First-principles data

crystal & system & functional & result \\
\hline
the gas-phase silylation IrCl(CO)3 + SiHCl3 → Ir(SiCl3)(CO)3 + HCl & - & ωB97X-D3(BJ) & Ir–Cl bond distance (reacting bond, first reactant) 2.33 angstrom; MBO of the reacting Ir–Cl bond in reactant 1 0.75; Ir partial charge in the first reactant (Hirshfeld scheme) 0.00 e; H–Si bond length (reacting bond, second reactant) 1.47 angstrom; Mayer bond order (MBO) of the reactive H–Si bond in the second reactant 0.94 \\
gas-phase protolysis Ir(cod)Cp + HCl → Ir(cod)Cl + CpH & cod: 1,5-cyclooctadiene & ωB97X-D3(BJ) & r(Ir–Cl) for the bond formed in the first product 2.29 angstrom; Mayer bond order (MBO) of the newly formed Ir–Cl bond in the first product 0.84; Hirshfeld charge q(Ir) in the first product 0.24 e; new H–C bond length in the second product 1.11 angstrom; H-C Mayer BO (bond formed, product 2) 0.92 \\